Computed values

crystal, space group, system, method, remark, result
SiO2 on Si(001) (model 3), -, O atom (bonded to 2 Si at 1.63 to 1.65 Å with an angle of 132°; 3.3 Å from the defect's centre; 1.7 Å into the amorphous SiO2 from the interface) at an O vacancy (charge 0; 0.4 Å into the Si from the interface) in a stack, HSE06 ΔSCF, atoms' shifts narrowly missed their lab check; one small model of the interface, O 1s core-level shift (CLS) referenced to the same atom in the defect-free cell 0.03 eV
monoclinic HfO2(001)/amorphous SiO2 stack, -, O atom (bonded to 1 H at 0.96 Å and 2 Hf at 2.05 to 2.25 Å; bonded to the added H; 0.3 Å into the monoclinic HfO2 from the interface) at an O vacancy with added 2 H (charge +2; 0.1 Å into the monoclinic HfO2 from the interface) in a stack, HSE06 ΔSCF, atoms' shifts narrowly missed their lab check; one small model of the interface, O 1s binding energy shift with respect to the average peak position within the monoclinic HfO2 without the defect 2.40 eV
OH-terminated α-cristobalite SiO2(101) bearing 4.9 single Si–OH groups per square nanometer, -, "O atom (bonded to C and Nb; one of 5 alike) of intact adsorbed Nb(OEt)5, surface coverage 0.61 nm⁻²", r2SCAN ΔSCF on r2SCAN+rVV10 geometries, not checked against measurements, core-level O 1s binding-energy shift (relative to O bonded to C and Nb in gaseous Nb(OEt)5) -0.33 eV; initial-state part of the O 1s shift (relative to O bonded to C and Nb in gaseous Nb(OEt)5) 0.21 eV; final-state (screening) part of the O 1s shift (relative to O bonded to C and Nb in gaseous Nb(OEt)5) -0.54 eV
bare RuAl(110), -, "O atom (bonded to H and C, and to Ru of the surface) of intact adsorbed iPrOH, coverage 1.00 per nm²", PBEsol ΔSCF on r2SCAN+rVV10 geometries, not checked against measurements, "core-level O 1s binding-energy shift (relative to O bonded to H and C in gaseous iPrOH, after adding the adsorbate-free surface's work function) -0.63 eV"
HfO2/SiO2/(110) Si heterostructure, -, O atom (bonded to 1 Si at 1.63 Å and 2 Hf at 2.20 to 2.26 Å; 2.9 Å from the defect's centre; 0.4 Å into the amorphous SiO2 from the SiO2/HfO2 interface nearest the channel's lower face) at interstitial O (charge -2; 0.8 Å into the amorphous HfO2 from the SiO2/HfO2 interface nearest the channel's lower face) in a stack, PBEsol ΔSCF on HSE06 geometries, atoms' shifts narrowly missed their lab check; one small model of the interface; includes a wider rearrangement of the stack, "O 1s core-level shift (CLS) referenced to the same atom in the defect-free cell -0.88 eV; O 1s ΔBE, initial-state part (with defect minus without, same atom) -0.92 eV; final-state term of ΔEB(O 1s) relative to the same atom in the defect-free model 0.04 eV"
InGaZnO4, P2/m, "F on O's site next to Li on Zn's site, Ga and Zn ordered in rows, charge 0, on the O site with 1 Zn at 1.98 Å and 3 In at 2.15 to 2.17 Å, atom: O with 2 Ga at 1.87 Å, 1 Li at 1.97 Å and 1 Zn at 2.28 Å, 2.0 Å from the defect", PBEsol ΔSCF on r2SCAN geometries, such values missed their lab check, oxygen 1s core-electron binding energy minus its value at the same site in the defect-free lattice -0.48 eV; O 1s core-level binding energy shift relative to the average over O sites in the perfect crystal -0.21 eV
non-crystalline Ga-Zn oxide of metal composition Ga:Zn = 1:5, -, "O atom (neighbours Zn at 1.81 Å (which has 3 O), Zn at 1.98 Å (4 O), Zn at 2.01 Å (4 O); 3.54 Å from the defect) at interstitial H (charge -1; as H on metal; nearest metals Zn at 1.6 Å, Zn at 1.8 Å, Zn at 2.6 Å, Ga at 2.9 Å and Zn at 3.2 Å)", HSE06 ΔSCF on r2SCAN geometries, "not checked against measurements; a learned potential made the glass; usually not the lowest form at this charge; without the cell's charged background, about 0.2 eV higher per unit of positive charge", O 1s core-level shift (CLS) from the mean O binding energy in the pristine film -0.36 eV
a-Al2O3 on a-SiO2, -, O atom (bonded to 1 Si at 1.59 Å and 1 Al at 1.78 Å with an angle of 132°; 2.7 Å from the defect's centre; 1.3 Å into the amorphous SiO2 from the interface) at an O vacancy (charge 0; 1.2 Å into the amorphous Al2O3 from the interface) in a stack, HSE06 ΔSCF, atoms' shifts narrowly missed their lab check; one small model of the interface; includes this model's interface dipole, "O 1s BE shift (reference: mean peak position inside the amorphous Al2O3, defect absent) -1.14 eV"